Computed values

Q: What does DFT (r2SCAN) give for the neutral P<sub>As</sub> defect (next to 1 Al and 3 Ga) in AlGa<sub>2</sub>P<sub>2</sub>As in P3m1 (36-atom host supercell, chemical potentials taken from the elemental phases)?
A: The formation energy is -0.2 eV.

Task: estimate the hybrid DFT (HSE06) result for the neutral Va<sub>Se</sub> defect in RaLi<sub>2</sub>GeSe<sub>4</sub> in I-42m (32-atom host supercell, chemical potentials taken from the elemental phases) (remark: doubtful: it includes the strain energy of another functional's geometry).
Answer: formation energy 2.2 eV

Task: estimate the rVV10 result for the neutral S<sub>Se</sub> defect (site 1 of 3) in ordered GaSe<sub>0.375</sub>S<sub>0.625</sub> in P1 (32-atom host supercell, chemical potentials taken from the elemental phases).
Answer: formation energy -0.4 eV

Task: estimate the AM05 result for a neutral Cs vacancy in CsMgBr3 in P63/mmc (30-atom cell, from the pure elements) (remark: doubtful: it includes the strain energy of another functional's geometry).
Answer: formation energy 4.8 eV

Q: What does DFT (PBEsol) give for a neutral Ge vacancy in La2Ni2GeSi in P-6m2 (24-atom cell, from the pure elements)?
A: The formation energy is 2.7 eV.

Q: What does HSE06+D3(BJ) give for the neutral Se<sub>W</sub> defect (site 2 of 2) in MoW<sub>2</sub>TaSe<sub>8</sub> in Cm (24-atom host supercell, chemical potentials taken from the elemental phases) (remark: doubtful: it includes the strain energy of another functional's geometry)?
A: The formation energy is 3.7 eV.

Task: estimate the DFT (r2SCAN) result for a neutral Al-on-C antisite (next to 6 Ti) in HfTi4Al2C3 in R-3m (40-atom cell, from the pure elements).
Answer: formation energy 5.9 eV

Q: What does MACE-MPA-0 (machine-learned potential) give for the neutral Va<sub>O</sub> defect (next to 1 Al, 1 Cu and 2 Ga) in ordered CuGa<sub>0.5</sub>Al<sub>0.5</sub>O<sub>2</sub> in Pmma (32-atom host supercell, chemical potentials taken from the elemental phases)?
A: The formation energy is 4.9 eV.

Q: What does DFT (PBEsol) give for the neutral Va<sub>Si</sub> defect (3-fold site) in Cu<sub>4</sub>Sc<sub>3</sub>Si<sub>4</sub> in C2/m (33-atom host supercell, chemical potentials taken from the elemental phases)?
A: The formation energy is 3.1 eV.

Q: What does r2SCAN+rVV10 give for the neutral Va<sub>Ag</sub> defect (next to 6 Ag and 8 Sc) in Ag<sub>2</sub>CoSc<sub>3</sub> in Cmmm (36-atom host supercell, chemical potentials taken from the elemental phases)?
A: The formation energy is 1.5 eV.

Task: estimate the DFT (PBEsol) result for the neutral Rh<sub>Nb</sub> defect in RhMoNbTa in F-43m (32-atom host supercell, chemical potentials taken from the elemental phases).
Answer: formation energy 0.2 eV

Task: estimate the DFT (r2SCAN) result for the neutral Va<sub>Mo</sub> defect (site 2 of 2) in Mo<sub>3</sub>Nb<sub>5</sub> in P4/mmm (32-atom simulation cell, Nb-rich chemical potentials).
Answer: formation energy 2.6 eV

Task: estimate the DFT (LDA) result for a neutral In vacancy (site 1 of 2) in In3Al2Sb5 in I-4m2 (30-atom cell, from the pure elements) (remark: doubtful: it includes the strain energy of another functional's geometry).
Answer: formation energy 2.7 eV

Q: What does DFT (r2SCAN) give for the neutral Va<sub>C</sub> defect in AlTa<sub>2</sub>TiC<sub>2</sub> in P6<sub>3</sub>/mmc (48-atom host supercell, chemical potentials taken from the elemental phases)?
A: The formation energy is 2.2 eV.

Q: What does DFT (r2SCAN) give for the neutral Va<sub>C</sub> defect (site 1 of 3) in NbHf<sub>4</sub>C<sub>5</sub> in C2/m (30-atom host supercell, chemical potentials taken from the elemental phases)?
A: The formation energy is 1.6 eV.

Task: estimate the hybrid DFT (HSE06) result for a neutral Na-on-Au antisite in NaAu3TiTe4 in P-43m (36-atom cell, from the pure elements) (remark: doubtful: it includes the strain energy of another functional's geometry).
Answer: formation energy -0.9 eV

Task: estimate the PET-MAD-S 1.6 (machine-learned potential) result for a neutral Cu-on-Ga antisite in LaCu2Ga3 in P6/mmm (36-atom cell, from the pure elements).
Answer: formation energy 0.1 eV

Q: What does DFT (PBEsol) give for the neutral Va<sub>Ni</sub> defect (6-fold site) in Ni<sub>5</sub>PdSe<sub>8</sub> in I-4m2 (28-atom host supercell, chemical potentials taken from the elemental phases)?
A: The formation energy is 1.8 eV.

Task: estimate the DFT (PBEsol) result for a neutral Sb interstitial in AuSnSb in P3m1 (27-atom cell, from the pure elements) (remark: doubtful).
Answer: formation energy 0.7 eV

Task: estimate the r2SCAN+D3(BJ)-ATM result for the neutral P<sub>i</sub> defect in SrP<sub>4</sub> in P2<sub>1</sub>/c (30-atom simulation cell, P-rich chemical potentials) (remark: doubtful: it includes the strain energy of another functional's geometry).
Answer: formation energy 1.0 eV

Task: estimate the PET-MAD-S 1.6 (machine-learned potential) result for the neutral Va<sub>Si</sub> defect (site 3 of 3) in GaPt<sub>3</sub>Sr<sub>2</sub>Si<sub>4</sub> in P-4m2 (30-atom host supercell, chemical potentials taken from the elemental phases).
Answer: formation energy 1.2 eV

Task: estimate the optB86b-vdW result for the neutral Va<sub>Au</sub> defect in Zn<sub>2</sub>Au<sub>2</sub>Pd in R-3m (35-atom host supercell, chemical potentials taken from the elemental phases) (remark: doubtful: it includes the strain energy of another functional's geometry).
Answer: formation energy 0.6 eV

Task: estimate the DFT (r2SCAN) result for a neutral Ge-on-Ag antisite (site 2 of 2) in Pd12Ag3Ge in P4/mmm (32-atom cell, from the pure elements).
Answer: formation energy -1.8 eV

Task: estimate the DFT (LDA) result for a neutral Pd-on-Hf antisite in HfPd4In3 in I4/mmm (32-atom cell, from the pure elements) (remark: doubtful: it includes the strain energy of another functional's geometry).
Answer: formation energy 1.5 eV

Q: What does DFT (PBEsol) give for the neutral Va<sub>Cr</sub> defect in AgCrY<sub>2</sub>C in P4/mmm (30-atom host supercell, chemical potentials taken from the elemental phases)?
A: The formation energy is 2.1 eV.

Task: estimate the hybrid DFT (HSE06) result for the neutral Va<sub>Hf</sub> defect (next to 2 B and 3 N) in Hf<sub>4</sub>BN<sub>2</sub> in Cmcm (42-atom host supercell, chemical potentials taken from the elemental phases) (remark: doubtful: it includes the strain energy of another functional's geometry).
Answer: formation energy 3.8 eV

Task: estimate the optB88-vdW result for the neutral Va<sub>Pd</sub> defect (5-fold site) in RhPd<sub>3</sub>Y<sub>2</sub>Ge<sub>4</sub> in P-4m2 (40-atom host supercell, chemical potentials taken from the elemental phases) (remark: doubtful: it includes the strain energy of another functional's geometry).
Answer: formation energy 1.1 eV

Task: estimate the MACE-MPA-0 (machine-learned potential) result for the neutral H<sub>i</sub> defect in ordered PtS<sub>0.25</sub>Se<sub>1.75</sub> in P3m1 (36-atom host supercell, chemical potentials taken from the elemental phases) (remark: doubtful: it includes the strain energy of another functional's geometry).
Answer: formation energy 0.5 eV

Task: estimate the hybrid DFT (HSE06) result for the neutral Ni<sub>Zn</sub> defect in Zn<sub>3</sub>Ni<sub>2</sub>Zr in P6/mmm (36-atom host supercell, chemical potentials taken from the elemental phases) (remark: doubtful: it includes the strain energy of another functional's geometry).
Answer: formation energy 0.3 eV

Q: What does DFT (PBEsol) give for the neutral Va<sub>F</sub> defect (4-fold site) in GaNi<sub>2</sub>AgF<sub>8</sub> in Cmmm (24-atom host supercell, chemical potentials taken from the elemental phases)?
A: The formation energy is 2.6 eV.

Task: estimate the optB88-vdW result for the neutral W<sub>Mo</sub> defect (site 2 of 2) in Mo<sub>2</sub>TiWS<sub>8</sub> in P3m1 (36-atom host supercell, chemical potentials taken from the elemental phases) (remark: doubtful: it includes the strain energy of another functional's geometry).
Answer: formation energy 0.2 eV

Task: estimate the DFT (LDA) result for the neutral Pd<sub>i</sub> defect in PdSrF<sub>6</sub> in R-3 (32-atom host supercell, chemical potentials taken from the elemental phases) (remark: doubtful: it includes the strain energy of another functional's geometry).
Answer: formation energy 1.9 eV